DFT results

FeRuB2 (Imm2) was studied in HISS (remark: doubtful), where its calculated minimum direct energy gap equals 1.624 eV.
Within r2SCAN, rhombohedral AuLaO2 (R-3m, No. 166) is found to have a lattice parameter a of 3.882 Å, a c-axis length of 17.83 Å, a mass per unit volume of 7.875 g/cm³, a mean NN distance of 2.112 Å, a shortest La–X distance (X in the first shell) of 2.442 Å and a distance from La to its farthest first-shell neighbor of 2.442 Å.
tetragonal W7Ta (P4/mmm, No. 123) was studied in r2SCAN (remark: without LO-TO splitting), where its highest optical phonon frequency at Γ equals 222 cm⁻¹.
tetragonal ordered Mg0.5Cd0.5S (P-4m2, No. 115) was studied in HSE06, where its calculated minimum direct energy gap equals 3.178 eV.
orthorhombic AlLuMgO4 (Imma, No. 74) (+2% uniaxial strain along [010], other dimensions held) was studied in r2SCAN, where its static dielectric constant κ equals 13.
CdI2-type hafnium diselenide (+1.5% biaxial strain in the (0001) plane) was studied in PET-OMat-S+D3(BJ) (machine-learned potential), where its cell volume per atom equals 25 Å³/atom.
orthorhombic InSc2Y2N5 (Immm, No. 71) was studied in PBEsol, where its formation energy per atom equals -1.5 eV/atom.
Within PBEsol+DMFT, tetragonal Al4Ti2Sc (I4/mmm, No. 139) is found to have a largest screened d-shell local moment in the paramagnetic phase of 0.325 μ_B, a maximum instantaneous local moment of a d shell of 1.685 μ_B and an effective mass enhancement of 1.199.
Within HSE06, orthorhombic Pt3CoO6 (Cmmm, No. 65) (at 2 GPa) (remark: not the ground state) is found to have a net spin moment of 0.3 μB/atom.
Within HSE06, tetragonal InTi2Sb3 (P-4m2, No. 115) is found to have a calculated E_gap of 0.0 eV.
Within MS1, orthorhombic Ag2BaSb4 (Fddd, No. 70) is found to have a calculated E_gap of 0.0 eV.
Within PBEsol, hexagonal ruthenium monoboride (RuB) (P63/mmc, No. 194) is found to have a phonon resistivity ρ_ph perpendicular to c at T = 300 K of 6.256 μΩ-cm, a ρ_ph(300 K) along c of 35.25 μΩ-cm, an electron-phonon mass enhancement parameter λ of 0.255 and an electron mean free path at 300 K of 13.30 nm.
Within rSCAN, rhombohedral AlNb2C (R3m, No. 160) (on the lattice of Nb2GaC) is found to have a calculated E_gap of 0.0 eV. When unstrained AlNb2C (MAX phase, P63/mmc) is measured, the band gap is 0 eV (a metal, no gap).
Within SG4, tetragonal SnLa4Se3 (I4/mmm, No. 139) is found to have a formation energy per atom of -1.7 eV/atom.
Within r2SCAN+D3(BJ), monoclinic SnW2S3Se3 (Cm, No. 8) is found to have a formation energy per atom of -0.5 eV/atom.
Within TPSS, cubic manganese hexafluorotitanate (MnTiF6) (Fm-3m, No. 225) is found to have a largest atomic spin magnetic moment of 4.583 μ_B.
Cs2SiH6 (Fm-3m) was studied in OFR2, where its m_h* (harmonic average over directions) equals 1.912 mₑ.
triclinic Sn2PbZnP3Sb (P1, No. 1) was studied in GAM, where its lowest q = 0 optical phonon frequency ν_opt (minus sign if imaginary) equals 54.92 cm⁻¹.
trigonal PtHf4S6Se4 (P3m1, No. 156) was studied in HSE06+D3(BJ), where its CBM effective mass equals 0.56 mₑ.
tetragonal PtScMg (I4mm, No. 107) was studied in LDA, where its cell volume per atom equals 18 Å³/atom.
rhombohedral GaZnAsS (R3m, No. 160) (+0.75% biaxial strain in the (0001) plane) was studied in r2SCAN, where its lattice parameter a equals 3.951 Å, its c-axis length equals 19.09 Å, its mass per unit volume equals 4.673 g/cm³, its mean NN distance equals 2.382 Å, its shortest As–X distance (X in the first shell) equals 2.418 Å and its distance from As to its farthest first-shell neighbor equals 2.428 Å.
rhombohedral Ba2AsCl (R-3m, No. 166) was studied in PET-OMAD-S (machine-learned potential), where its bulk modulus equals 27 GPa.
tetragonal Li2CsF3 (I4/mmm, No. 139) was studied in AM05, where its cell volume per atom equals 14 Å³/atom.
Within PBEsol, δ-WN (P-6m2) (+2.25% shear strain between [0001] and [1-100]) is found to have a density of states N(E) averaged over approximately E_F ± 0.2 eV of 0.497 states/eV per atom, a mean Fermi speed of 7.217 10⁵ m/s, an energy relative to the unstrained structure of 1.957 meV per atom and a shear stress component of 2.825 GPa.